gas-phase reaction of RhCl(PF₃) with HF giving the oxidative-addition product RhHClF(PF₃) / ωB97X-D3(BJ) / distance in the product between the formerly bonded F and H atoms: 2.53 Å / product Mayer bond order for the broken fluorine–hydrogen bond: 0.00 / Rh-F distance in the product (new bond): 1.92 Å / Mayer bond order of the new Rh-F bond in the product: 0.70 / Rh-H distance in the product (new bond): 1.50 Å / Mayer bond order of the new Rh-H bond in the product: 0.92
the gas-phase abstraction SiH(CH3)3 + F → SiH(CH2)(CH3)2 + HF / ωB97X-D3(BJ) / F-H distance (new bond, second product): 0.93 Å / Mayer bond order between the newly bonded F and H atoms in the second product: 0.97 / Hirshfeld (stockholder) charge on the second product's F atom: -0.22 e